When ThCr2Si2-type Co2P2Sr(103) (terminated by Co over P) is calculated with r2SCAN, the workfunction is 3.65 eV. We ran r2SCAN on B6Fe21Mn2(111) [Fm-3m] (terminated by 3 Fe over 3 Fe and 3 B) and found that its workfunction is 4.22 eV. We ran r2SCAN on BeRh(110) [Pm-3m] (terminated by BeRh over BeRh) and found that its workfunction is 4.89 eV. We ran r2SCAN on CaMg6Sc(10-11) [P-6m2] (terminated by 2 Mg over 2 Mg and CaMg) and found that its workfunction is 3.51 eV. We ran r2SCAN on a (02-21)-oriented surface of millerite (NiS) [R3m] (terminated by Ni over 2 S) and found that its workfunction is 5.36 eV. We ran r2SCAN on L12 AlNi3(110) (terminated by NiAl over 2 Ni) and found that its workfunction is 4.27 eV. When Ca5O14V3(10-10) [P6_3/m] (terminated by Ca over O) is calculated with r2SCAN, the workfunction is 4.97 eV. When Cu2SiSr(10-11) [R-3m] (terminated by Sr over Cu) is calculated with r2SCAN, the workfunction is 2.40 eV.